First-principles data

ωB97X-D3(BJ) run on product complex (PC) for the ligand exchange NbH2F3(g) + AlH3(g) → NbH3F2(g) + AlH2F(g), S = 0 finished: Nb-F distance (bond that the reaction breaks) = 2.21 Å, Nb-F Mayer bond order (bond that the reaction breaks) = 0.26, Al-H distance (bond that the reaction breaks) = 4.44 Å, Al-H Mayer bond order (bond that the reaction breaks) = 0.00, Nb-H distance (bond that the reaction forms) = 1.71 Å, Nb-H Mayer bond order (bond that the reaction forms) = 0.93